| formula | symmetry | system | theory | remark | result |
|---|---|---|---|---|---|
| TiNbAlC | P-6m2 | (11-20) surface, 6.2 Å film | PBE | - | density of states within about 0.2 eV of the Fermi energy 0.687 states/eV per atom |
| V<sub>2</sub>CoSe<sub>4</sub> | C2/m, monoclinic | - | LDA | - | density of states within about 0.2 eV of the Fermi energy 0.733 states/eV per atom |
| In<sub>2</sub>Ni<sub>3</sub>Sb<sub>2</sub> | C2/m, monoclinic | (001) slab, 5.0-Å-thick slab | PBEsol | - | density of states within about 0.2 eV of the Fermi energy 0.633 states/eV per atom |
| orthorhombic CoTe2 | Pnnm | (010) surface, 15.7 Å film | PBE | - | density of states within about 0.2 eV of the Fermi energy 0.558 states/eV per atom; degree of spin polarisation around E<sub>F</sub> 1.70 % |
| AuMg<sub>3</sub> | P6<sub>3</sub>/mmc, hexagonal | (0001) slab, 4.3-Å-thick slab | PBE | doubtful | density of states within about 0.2 eV of the Fermi energy 0.371 states/eV per atom |
| NiSi | - | (001) film, about 11 Å thick, with Pt for the outermost Ni | PBEsol | - | density of states within about 0.2 eV of the Fermi energy 0.331 states/eV per atom |
| ZrTiSi2 | - | (100) film, about 7 Å thick (on the ordered crystal's own axes), with Co for the outermost Ti | PBE | doubtful: the average over energy may be far from the value at the Fermi level itself, and can even change the other way | density of states within about 0.2 eV of the Fermi energy 0.589 states/eV per atom |
| WGeSi | Cmmm, orthorhombic | (100) slab, 9.3-Å-thick slab | PBE | - | density of states within about 0.2 eV of the Fermi energy 0.554 states/eV per atom |
| Ti3NbCN3 | Cm | (010) surface, 4.5 Å film | WC | - | density of states within about 0.2 eV of the Fermi energy 0.469 states/eV per atom |
| ordered Hf<sub>0.5</sub>Ti<sub>0.5</sub>GaAs | C2, monoclinic | (100) slab, 4.4-Å-thick slab | PBEsol | doubtful | density of states within about 0.2 eV of the Fermi energy 0.298 states/eV per atom |
| BiTl<sub>2</sub>K | Fm-3m, cubic | (110) slab, 8.6-Å-thick slab | PBE | - | density of states within about 0.2 eV of the Fermi energy 0.371 states/eV per atom |
| Ru2FeSi | Fm-3m | (110) surface, 6.3 Å film | PBE | - | density of states within about 0.2 eV of the Fermi energy 0.960 states/eV per atom; degree of spin polarisation around E<sub>F</sub> 6.17 %; maximum local spin moment 3.011 Bohr magnetons |